{"compound": "Nb1 O6 Zr2", "space_group": "#164", "system": "under biaxial strain of +1.2% in the (0001) plane", "method": "r²SCAN", "remark": "doubtful: the average over energy may be far from the value at the Fermi level itself, and can even change the other way", "mean density of states in a window of roughly ±0.2 eV centred on E_F [states/eV per atom]": 0.709}
{"compound": "zirconium ditelluride (ZrTe2)", "space_group": "#164", "system": "under biaxial strain of -1% in the (0001) plane", "method": "r²SCAN+rVV10", "mean density of states in a window of roughly ±0.2 eV centred on E_F [states/eV per atom]": 0.301, "average v_F [10⁵ m/s]": 5.583}
{"compound": "Mg1 O4 Zn3", "space_group": "#160", "system": "ε_[1-100] = -2%, uniaxial", "method": "rigid-ion Morse (force field)", "V/N [Å³ per atom]": 11.7}
{"compound": "NaLaCo2F8", "space_group": "I422", "method": "r²SCAN", "maximum atom-resolved spin moment [μB]": 2.750}